Calculated properties

Calculations on the reaction CH3CH2OH* → CH3CH2O* + H* on Ru(0001) precovered with 4.9 C2H5 per nm² (1.02 nm² cell) with optB88-vdW//rev-vdW-DF2 (remark: the same calculation in rev-vdW-DF2 missed its lab check on clean surfaces' barriers; the layer has a lower arrangement that the search missed; the layer rearranges into a lower form than its reference; the search may have missed a lower arrangement of the layer) yield a barrier height from the adsorbed reactant to the transition state of 0.51 eV, a reverse barrier referenced to the products adsorbed separately of 1.05 eV and a TS energy shift, covered minus clean surface, gas-referenced of -0.08 eV.
With optB88-vdW//rev-vdW-DF2, we obtain for the fragmentation of surface-bound Co(CO)₄ into surface-bound Co(CO)₃ and CO on CoAl(110) with Al/Co termination and a pre-existing Co adlayer of 17.6 atoms nm⁻² (supercell area of 0.91 nm²) (remark: the same calculation in rev-vdW-DF2 missed its lab check on clean surfaces' barriers; an adsorbed state may be short-lived; it may split as it lands) a barrier height from the adsorbed reactant to the transition state of 0.36 eV.
Calculations on the reaction AlCl3* → AlCl2* + Cl* on Al-terminated θ-CuAl2(001) precovered with 2.2 hfac per nm² (1.83 nm² cell, hfac: hexafluoroacetylacetonate) with RPBE//rev-vdW-DF2 (remark: the layer rearranges into a lower form than its reference; the surface itself rearranges; counts from the reactant's rearranged layer; the search may have missed a lower arrangement of the layer; the reactant is unbound in this method, so this means little) yield a barrier height from the adsorbed reactant to the transition state of 0.53 eV.
With r2SCAN+rVV10//rev-vdW-DF2, we obtain for the surface reaction Si₃H₈* → SiH₃SiH₂SiH₂* + H* over NiSi(111) (Ni/Si termination) at a Me-amd coverage of 1.9 per nm² (1.54 nm² cell, Me-amd: N,N'-dimethylacetamidinate) (remark: the same calculation in rev-vdW-DF2 missed its lab check on clean surfaces' barriers; the layer rearranges into a higher form than its reference, and a lower one may exist; an adsorbed state may be short-lived; it may split as it lands; the search may have missed a lower arrangement of the layer; the saddle is mainly another motion than the bond's breaking; a reactant or product has no intact minimum) a barrier height from the adsorbed reactant to the transition state of 0.27 eV.
With optB88-vdW//rev-vdW-DF2, we obtain for the reaction Zr(CH3O)(MeCp)2(CH3)* → Zr(CH3O)(MeCp)2(CH2)* + H* on Si-terminated ZrSi2(021) (axes c < a < b) (remark: the same calculation in rev-vdW-DF2 missed its lab check) a barrier height from the adsorbed reactant to the transition state of 0.77 eV and a saddle-point energy with respect to the gaseous reactant of -0.73 eV.
Calculations on the reaction Ni(Me-amd)2* → Ni(Me-amd)* + Me-amd* on Ni(111) (Me-amd: N,N'-dimethylacetamidinate) with RPBE//rev-vdW-DF2 (remark: the barrier may be too low, as DFT didn't follow the whole path; the reactant is unbound in this method, so this means little) yield a barrier height from the adsorbed reactant to the transition state of 0.32 eV.
Calculations on the surface reaction Mo(C₆H₆)₂_ads → Mo(C₆H₆)_ads + C₆H₆_ads on Mo₅Si₃(110), Si termination with optB88-vdW//rev-vdW-DF2 (remark: the same calculation in rev-vdW-DF2 missed its lab check; the path may rise further; only an estimate, as no saddle converged) yield a barrier height from the adsorbed reactant to the transition state of 2.28 eV and a saddle-point energy with respect to the gaseous reactant of 1.08 eV.
With r2SCAN+rVV10//rev-vdW-DF2, we obtain for the reaction AlH(EtCp)* → AlH* + (EtCp)* on Al/Ru-terminated RuAl(110) (remark: the same calculation in rev-vdW-DF2 missed its lab check; an adsorbate's ring lies on the surface, and has nearly left its metal; the slab's lower magnetic state isn't used) a barrier height from the adsorbed reactant to the transition state of 0.62 eV.
With RPBE//rev-vdW-DF2, we obtain for the fragmentation of surface-bound Rh(CH₂CHCH₂)₃ into surface-bound Rh(CH₂CHCH₂)₂ and CH₂CHCH₂ on the (111) face of rhodium initially covered by 3.2 CH₂CHCH₂/nm² (supercell area of 1.57 nm²) (remark: only an estimate, as no saddle converged; the reactant is unbound in this method, so this means little) a barrier height from the adsorbed reactant to the transition state of 3.17 eV.
Calculations on the reaction Hf(CH3O)(MeCp)2(NH2)* → Hf(CH3O)(MeCp)2(NH)* + H* on Hf/N-terminated HfN(100) with r2SCAN+rVV10//rev-vdW-DF2 (remark: the same calculation in rev-vdW-DF2 missed its lab check) yield a barrier height from the adsorbed reactant to the transition state of 1.32 eV.
Calculations on SiH₃CH₃* → CH₃* + SiH₃* on Si-terminated Mo₃Si(110) with 3.7 N(CH₃)₂ nm⁻² preadsorbed (supercell area of 1.35 nm²) with RPBE//rev-vdW-DF2 (remark: the layer rearranges into a higher form than its reference, and a lower one may exist; the search may have missed a lower arrangement of the layer) yield a barrier height from the adsorbed reactant to the transition state of 1.77 eV, a reverse barrier referenced to the products adsorbed separately of 0.35 eV, a saddle-point energy with respect to the gaseous reactant of 1.40 eV and a TS energy shift, covered minus clean surface, gas-referenced of 1.16 eV.
With optB88-vdW//rev-vdW-DF2, we obtain for the reaction Al(CH3)3* → Al(CH3)2* + CH3* on Al/Sc-terminated Al3Sc(111) precovered with 2.5 Me-amd per nm² (2.03 nm² cell, Me-amd: N,N'-dimethylacetamidinate) (remark: the same calculation in rev-vdW-DF2 missed its lab check on clean surfaces' barriers; the layer rearranges into a higher form than its reference, and a lower one may exist; the barrier may be too high, as the path starts above the reactants' lowest state; the surface itself rearranges) a barrier height from the adsorbed reactant to the transition state of 0.69 eV.
With optB88-vdW//rev-vdW-DF2, we obtain for the bond-breaking step H₂O* → OH* + hydrogen adatom on molybdenum (110) with a preadsorbed CH₂CHCHCH₂ density of 1.8 nm⁻² (supercell area of 1.12 nm²) (remark: the same calculation in rev-vdW-DF2 missed its lab check on clean surfaces' barriers; the layer has a lower arrangement that the search missed) a barrier height from the adsorbed reactant to the transition state of 0.36 eV, a reverse barrier referenced to the products adsorbed separately of 1.87 eV and a TS energy shift, covered minus clean surface, gas-referenced of 0.04 eV.
With RPBE//rev-vdW-DF2, we obtain for cyclo[CH(O)CHCHCH₂CHCH]* → cyclo[CH(O)CHCHCHCHCH]* + H* on Ir(100) a barrier height from the adsorbed reactant to the transition state of 0.77 eV.
With r2SCAN+rVV10//rev-vdW-DF2, we obtain for Si₂Cl₆* → 2 SiCl₃* over Si-terminated tetragonal MoSi₂(112) bearing 9.7 O atoms/nm² (supercell area of 1.24 nm²) (remark: the same calculation in rev-vdW-DF2 missed its lab check on clean surfaces' barriers; the surface itself rearranges; the layer rearranges into a lower form than its reference; counts from the reactant's rearranged layer; the top may be too high, as its layer is in a higher form than the reactant's; the search may have missed a lower arrangement of the layer; may include a further rebuilding of the surface; a lower path may have been missed; only an estimate, as no saddle converged) a barrier height from the adsorbed reactant to the transition state of 2.49 eV.
With r2SCAN+rVV10//rev-vdW-DF2, we obtain for the reaction CH3CHCH* → CH3CCH* + H* on Al-terminated Ni2Al3(10-11) (remark: the same calculation in rev-vdW-DF2 missed its lab check) a barrier height from the adsorbed reactant to the transition state of 0.48 eV.